First-principles data

At the RPBE on r2SCAN geometries level, Si dopant at an N lattice site, cation-plane coherent TB on (111), in ZrN (zirconium nitride) in Fm-3m (remark: not checked against measurements; the reference site may not be converged) shows a segregation energy at the site closest to the fault plane (negative = bound) of -0.410 eV.
At the PBEsol on r2SCAN geometries level, Ir substituting for W at the unstable stacking fault for 1/2[11-1] slip on (112) in W (tungsten) in Im-3m (remark: not checked against measurements) shows a segregation energy at the site closest to the fault plane (negative = bound) of -1.291 eV.
According to rev-vdW-DF2, substitutional I on one Sc site 2.6 Å below the Sc-terminated ScSi(010) surface (c < a < b setting) (remark: this method missed its lab check on pure metals; reference state: run without spin, though it may be magnetic; reference state: metastable, as a structure with a displaced host atom lies lower) has an E_seg (vs. equivalent site 4.8 Å deep, negative when this site is preferred) of -0.02 eV.
At the rev-vdW-DF2 level, Ga in place of one Ti atom 1.1 Å below the Si/Ti-terminated Ti5Si3(0001) surface (remark: this method missed its lab check on pure metals; reference state: run without spin, though it may be magnetic) shows an E_seg (vs. equivalent site 3.8 Å deep, negative when this site is preferred) of -0.06 eV.
At the RPBE on rescaled r2SCAN geometries (VASP) level, Cu on Al's site at the coherent twin boundary on (111) in Al3Sc in Pm-3m (a mirror twin) (remark: not checked against measurements) shows a segregation energy at the site closest to the fault plane (negative = bound) of -0.093 eV.
According to PBEsol on r2SCAN geometries, In substituting for Ti at the unstable stacking fault for 1/3[-12-10] slip on (10-10) in Ti (titanium) in P63/mmc (remark: not checked against measurements) has a segregation energy at the site closest to the fault plane (negative = bound) of -0.087 eV and an E_seg at the most stable site near the fault, negative for binding of -0.158 eV.
According to PBEsol on r2SCAN geometries, substitutional V on the Ir sublattice at an anti-phase boundary on (110) in IrAl in Pm-3m (R = 1/2[1-11], after in-plane sliding away from the ideal structure) (remark: not checked against measurements) has a segregation energy at the site closest to the fault plane (negative = bound) of 0.051 eV.
According to RPBE on rescaled rev-vdW-DF2 geometries, substitutional Pd on the Ni site 0.7 Å below the Ni-terminated δ-Ni2Si(100) surface (shortest axis b, longest axis c) (remark: the same calculation in rev-vdW-DF2 missed its lab check on pure metals) has an E_seg (vs. equivalent site 3.8 Å deep, negative when this site is preferred) of -0.52 eV.